Calculated properties

| compound | system | theory | remark | change in standard Gibbs free energy at 25 °C [kJ/mol] |
|---|---|---|---|---|
| aqueous conversion of [Cu(C4H5NO4)(H2O)2] (square pyramidal, doublet, ligand bound by 1 amine N and 2 carboxyl O) to [Cu(C4H5NO4)(H2O)3] (square pyramidal, doublet, ligand bound by 1 amine N and 1 carboxyl O) | balanced by liquid water; ligand, in any protonation state: L-aspartate | r2SCAN-D4/SMD//B3LYP-D4 with no outer waters | not checked against measurements | -2.0 |
| the aqueous conversion of [Mg(NO3)(OH)(H2O)4] (octahedral, singlet, ligand bound by 1 O) to [Mg(NO3)(OH)(H2O)3] (trigonal bipyramidal, singlet, ligand bound by 1 O) | balanced by liquid water; ligand, in any protonation state: nitrate | ωB97M-V/SMD//B3LYP-D4 with no outer waters | not checked against measurements | 11.3 |
| aqueous conversion of [Te(C6H4O2)(OH)2] (seesaw, singlet, ligand bound by 2 phenolic O) to [Te(C6H4O2)(OH)2(H2O)] (square pyramidal, singlet, ligand bound by 2 phenolic O) | balanced by liquid water; ligand, in any protonation state: catecholate | r2SCAN-D4/SMD//B3LYP-D4 with no outer waters | not checked against measurements | 6.2 |
| the aqueous conversion of [Co(C3H3O4)(H2O)5]²⁺ (octahedral, singlet, ligand bound by 1 carboxyl O, protonated at carboxyl O) to [Co(C3H3O4)(H2O)4]²⁺ (octahedral, singlet, ligand bound by 2 carboxyl O, protonated at carboxyl O) | balanced by liquid water; ligand, in any protonation state: malonate | LC-ωPBE-D3(BJ)/SMD//B3LYP-D4 with no outer waters | not checked against measurements | -1.9 |
| aqueous conversion of [As(PO4)(OH)2]²⁻ (trigonal pyramidal, singlet, ligand bound by 1 phosphoryl O) to [AsO(HPO4)(OH)]²⁻ (trigonal pyramidal, singlet, ligand bound by 1 phosphoryl O, protonated at phosphoryl O) | balanced by liquid water; ligand, in any protonation state: phosphate | r2SCAN-D4/SMD//B3LYP-D4 with no outer waters | not checked against measurements | 7.0 |
| aqueous conversion of [Ni(C3H4N2)2(OH)(H2O)3]⁺ (octahedral, triplet, ligand bound by 2 ring N, protonated at ring N ×2) to [Ni(C3H3N2)(C3H4N2)(H2O)4]⁺ (octahedral, triplet, ligand bound by 2 ring N, protonated at ring N) | balanced by liquid water; ligand, in any protonation state: pyrazole | ωB97M-V/SMD//B3LYP-D4 with no outer waters | not checked against measurements | -2.9 |
| aqueous conversion of [AsO(C6H4O2)]⁻ (trigonal pyramidal, singlet, ligand bound by 2 phenolic O) to [AsO(C6H5O2)(OH)]⁻ (trigonal pyramidal, singlet, ligand bound by 1 phenolic O, protonated at phenolic O) | balanced by liquid water; ligand, in any protonation state: catecholate | ωB97M-V/SMD//B3LYP-D4 with 12 explicit outer waters and a learned potential's vibrations | not checked against measurements; unsure by about 10 kJ/mol | 19.0 |
| the aqueous conversion of [Bi(C6H6O7)(H2O)5]⁺ (dodecahedral, singlet, ligand bound by 1 alcohol OH and 2 carboxyl O, protonated at carboxyl O and coordinated alcohol O) to [Bi(C6H6O7)(H2O)3]⁺ (pentagonal pyramidal, singlet, ligand bound by 1 alcohol OH and 2 carboxyl O, protonated at carboxyl O and coordinated alcohol O) | balanced by liquid water; ligand, in any protonation state: citrate | ωB97M-V/SMD//B3LYP-D4 with 12 explicit outer waters and a learned potential's vibrations | not checked against measurements; unsure by about 10 kJ/mol | 16.0 |
| the aqueous conversion of [Hf(C2H3O2)2(OH)3(H2O)]⁻ (pentagonal bipyramidal, singlet, ligand bound by 3 carboxyl O) to [Hf(C2H3O2)2(OH)3]⁻ (pentagonal bipyramidal, singlet, ligand bound by 4 carboxyl O) | balanced by liquid water; ligand, in any protonation state: acetate | r2SCAN-D4/SMD//B3LYP-D4 with no outer waters | not checked against measurements | -6.5 |
| aqueous conversion of [Sb(O2)(OH)5]²⁻ (octahedral, singlet, ligand bound by 1 O) to [SbO(HO2)(OH)4]²⁻ (octahedral, singlet, ligand bound by 1 O, protonated at O) | balanced by liquid water; ligand, in any protonation state: peroxide | LC-ωPBE-D3(BJ)/SMD//B3LYP-D4 with no outer waters | not checked against measurements | -1.1 |
| aqueous conversion of [Y(C2H5O7P2)(H2O)6] (square antiprismatic, singlet, ligand bound by 2 phosphoryl O, protonated at alcohol O and phosphoryl O) to [Y(C2H5O7P2)(H2O)6] (dodecahedral, singlet, ligand bound by 2 phosphoryl O, protonated at alcohol O and phosphoryl O) | ligand, in any protonation state: 1-hydroxyethane-1,1-diphosphonate | ωB97M-V/SMD//B3LYP-D4 with 12 explicit outer waters and a learned potential's vibrations | not checked against measurements; unsure by about 10 kJ/mol | 11.0 |
| aqueous conversion of [Co(C2HO4)(H2O)5]²⁺ (octahedral, singlet, ligand bound by 1 carboxyl O, protonated at carboxyl O) to [Co(C2H2O4)(OH)(H2O)3]²⁺ (octahedral, quintet, ligand bound by 2 carboxyl O, protonated at carboxyl O ×2) | balanced by liquid water; ligand, in any protonation state: oxalate | ωB97M-V/SMD//B3LYP-D4 with no outer waters | not checked against measurements | 50.2 |